DFT results

- Si₀.₅Ge₀.₅(100)-2×1 with one Cl saturating the dangling bond of each dimer atom, etch step (*Si)GeCl3 + *Si-Cl → *Si-*Si + GeCl4(g), where the two that stay were already bonded before the step (GeCl4 leaving, with a neighbour's Cl; once the site has reacted with 2 HCl), initial d(Ge-Cl) = 2.15, 2.16, 2.16 Å and d(Ge-Si) = 2.45 Å at the reacting Ge, 2.45 Å bond broken, cell area 1.22 nm²: r²SCAN+rVV10 (remark: includes the strain of a crowded layer; one random arrangement of the alloy; the saddle covers only part of the step; so low a frequency is only rough) transition-state imaginary frequency ν‡ (lower limit) 173 cm^-1
- (101) surface of α-cristobalite SiO₂ with 4.9 Q³ silanols per nm², reaction Ga-O-H* + SiCl4 → Ga-O-SiCl3* + HCl (next cycle's ligand exchange; following O-H* + GaMe3 → O-GaMe2* + CH4 and then O-GaMe2* + H2O → O-GaMe(OH)* + CH4 and then O-GaMe(OH)* + H2O → O-Ga(OH)2* + CH4; the grafted Ga is bonded to one O and one OH of the surface), 1.63 nm² supercell: r²SCAN+rVV10 (remark: the saddle covers only part of the step; the starting surface has a lower form; so low a frequency is only rough) transition-state ν_imag (lower bound) 57 cm^-1
- Si(110), with one H on each top Si atom, etch step (*Si)(*SiH)2SiF + HF(g) + H2O(g) → (*Si)(*SiH)SiF2 + *SiH2 + H2O(g) (HF breaking the Si-Si chain bond, with H2O as the proton's relay), 1.25 nm² cell: r²SCAN+rVV10 transition-state imaginary frequency ν‡ (lower limit) 969 cm^-1